Simulation summary

Formula  Space group  System  Functional  Remark  Result
BP  No. 187  under biaxial strain of -2% in the (0001) plane  rev-vdW-DF2  doubtful  strain energy 21.87 meV/atom
SnSi7  No. 215  under biaxial strain of +0.5% in the (001) plane  MS2  -  strain energy 0.540 meV/atom; mean in-plane stress σ∥ (positive = tensile) 0.816 GPa
Bi2Te3  -  2D slab, in-plane εxx = εyy = +1.5%  PET-OMAD-S (machine-learned potential)  -  strain energy 2.527 meV/atom; average in-plane stress σ2D (+ tensile, − compressive) 0.799 N/m
Al2InSc2N5  No. 139  +2% axial strain along [001] at fixed cross-section  MACE-MPA-0+D3(BJ) (machine-learned potential)  -  strain energy 4.564 meV/atom; axial stress under uniaxial loading (tensile positive) 6.412 GPa
LuLaO3  No. 156  +1.5% axial strain along [11-20] at fixed cross-section  GGA-PBEsol  doubtful  strain energy 1.957 meV/atom
In4P2NSb  No. 160  (0001) plane strained biaxially by +1%, remaining dimensions unchanged  PET-OMat-S (machine-learned potential)  -  strain energy 1.913 meV/atom; mean in-plane stress σ∥ (positive = tensile) 1.149 GPa
Mg2CaSb2  No. 164  under biaxial strain of -1.2% in the (10-10) plane  PET-MAD-S 1.6 (machine-learned potential)  -  strain energy 2.222 meV/atom; mean in-plane stress σ∥ (positive = tensile) -1.032 GPa
K2HfF6  C2/c  -1% biaxial strain in the (001) plane  PET-OMAD-S (machine-learned potential)  -  strain energy 0.711 meV/atom; mean in-plane stress σ∥ (positive = tensile) -0.822 GPa
Pd  Fm-3m  -1% biaxial strain in the (001) plane  GFN1-xTB (tight binding)  -  strain energy -0.147 meV/atom; mean in-plane stress σ∥ (positive = tensile) -0.169 GPa
Cd2SeS  No. 31  (001) plane strained biaxially by +1.5%, remaining dimensions unchanged  GGA-PBE  -  strain energy 3.222 meV/atom; mean in-plane stress σ∥ (positive = tensile) 1.469 GPa
HfTi5CN5  No. 8  +1% axial strain along [100] at fixed cross-section  PET-MAD-S 1.6 (machine-learned potential)  -  strain energy 1.492 meV/atom; axial stress under uniaxial loading (tensile positive) 4.671 GPa
NiRb2Te2  No. 71  uniaxially strained by -2% along [010]  MACE-MPA-0 (machine-learned potential)  -  strain energy 1.046 meV/atom; axial stress under uniaxial loading (tensile positive) -0.469 GPa
AlBN2  No. 156  under biaxial strain of -1% in the (0001) plane  WC  -  strain energy 3.092 meV/atom; mean in-plane stress σ∥ (positive = tensile) -6.108 GPa
ZnSnS2  No. 160  under biaxial strain of -2.4% in the (0001) plane  rev-vdW-DF2  -  strain energy 10.41 meV/atom
TiHf2GeO8  No. 8  under biaxial strain of +1% in the (001) plane  r²SCAN  -  strain energy 2.413 meV/atom; mean in-plane stress σ∥ (positive = tensile) 3.233 GPa
Ga5Al3N8  Cm  -1.2% biaxial strain in the (001) plane  MACE-MPA-0 (machine-learned potential)  -  strain energy 4.226 meV/atom; mean in-plane stress σ∥ (positive = tensile) -5.106 GPa
IrRu3O8  No. 10  +3% [100]/[001] shear strain  GFN1-xTB (tight binding)  -  strain energy 3.064 meV/atom; τ_shear 3.235 GPa
GaIn2N3  No. 156  (0001) plane strained biaxially by -4.5%, remaining dimensions unchanged  GGA-PBEsol  -  strain energy 66.82 meV/atom; mean in-plane stress σ∥ (positive = tensile) -18.28 GPa
SnNiAg2  No. 216  uniaxially strained by -1.5% along [001]  PET-MAD-S 1.6 (machine-learned potential)  -  strain energy 0.011 meV/atom; axial stress under uniaxial loading (tensile positive) -0.013 GPa
cubic PbCsF3  No. 221  uniaxially strained by -0.5% along [111]  DFT-LDA  -  strain energy 0.102 meV/atom; axial stress under uniaxial loading (tensile positive) -0.137 GPa
Zn4MgCaAs4  No. 10  (001) plane strained biaxially by -3.6%, remaining dimensions unchanged  LDA+U  -  strain energy 29.40 meV/atom; mean in-plane stress σ∥ (positive = tensile) -7.359 GPa
Ga5AlP4As2  Cm  -4.5% biaxial strain in the (100) plane, other dimensions held  GGA-PBEsol  -  strain energy 54.79 meV/atom; mean in-plane stress σ∥ (positive = tensile) -10.09 GPa
Si5GeN8  No. 6  under biaxial strain of -3% in the (001) plane  PET-MAD-S 1.6 (machine-learned potential)  -  strain energy 28.29 meV/atom; mean in-plane stress σ∥ (positive = tensile) -14.56 GPa
Ti2ZrPb3O9  No. 99  uniaxially strained by +2% along [110]  SevenNet-l3i5 (machine-learned potential)  -  strain energy 1.821 meV/atom; axial stress under uniaxial loading (tensile positive) 1.903 GPa
ZnS  P3m1  -3.6% biaxial strain in the (0001) plane, other dimensions held  MACE-MPA-0 (machine-learned potential)  -  strain energy 31.21 meV/atom; mean in-plane stress σ∥ (positive = tensile) -7.527 GPa
Mn2MgS4  No. 227  -4.5% axial strain along [110] at fixed cross-section  PET-OMat-S (machine-learned potential)  -  strain energy 10.98 meV/atom; axial stress under uniaxial loading (tensile positive) -3.458 GPa
Ni4PdCoFe2  No. 12  uniaxially strained by -0.75% along [010]  MACE-MPA-0 (machine-learned potential)  -  strain energy 0.326 meV/atom; axial stress under uniaxial loading (tensile positive) -1.168 GPa
TiTa2NbO8  Immm  +3% uniaxial strain along [100]  PET-OMat-S (machine-learned potential)  -  strain energy 5.365 meV/atom; axial stress under uniaxial loading (tensile positive) 4.903 GPa
PbCaSb4O12  P-31m  +2% uniaxial strain along [1-100], other dimensions held  PET-MAD-S 1.6 (machine-learned potential)  -  strain energy 4.153 meV/atom; axial stress under uniaxial loading (tensile positive) 4.680 GPa
Sn4Cu3Au  No. 187  +5.4% [1-100]/[0001] shear strain  PET-OMAD-S (machine-learned potential)  -  strain energy 7.482 meV/atom; τ_shear 2.273 GPa
Pb2HfTiO6  I4mm  -1% biaxial strain in the (100) plane  PET-OMAD-S+D3(BJ) (machine-learned potential)  -  strain energy 2.113 meV/atom; mean in-plane stress σ∥ (positive = tensile) -2.644 GPa
Li2GeWO6  No. 148  under biaxial strain of +3.6% in the (10-10) plane  DFT-LDA  -  strain energy 27.41 meV/atom; mean in-plane stress σ∥ (positive = tensile) 12.43 GPa